Computed values

At the HSE06 level, potassium on the titanium site in rhombohedral TiBaO3 (remark: this charge state isn't settled) shows a d_min(K–O), q = +1 of 2.36 Å, a K off-site displacement, q = +1 of 0.52 Å, a d_min(K–O), q = -1 of 2.36 Å, a K off-site displacement, q = -1 of 0.44 Å, a d_min(K–O), q = -3 of 2.32 Å and a K off-site displacement, q = -3 of 0.12 Å. At the r2SCAN level, potassium at an interstitial site in zeta-Nb2O5 shows a d_min(K–O), q = +1 of 2.23 Å. At the r2SCAN level, K on Mg's site in MgZnO2 [Pmc21] (an ordered alloy) shows a d_min(K–O), q = 0 of 2.38 Å, a K off-site displacement, q = 0 of 0.20 Å, a d_min(K–O), q = -1 of 2.42 Å and a K off-site displacement, q = -1 of 0.18 Å. According to r2SCAN, potassium on the zirconium site in ordered Hf0.5Zr0.5O2 [P21, No. 4] (chemically ordered alloy) has a d_min(K–O), q = +1 of 2.35 Å, a K off-site displacement, q = +1 of 0.39 Å, a d_min(K–O), q = -2 of 2.30 Å and a K off-site displacement, q = -2 of 0.16 Å.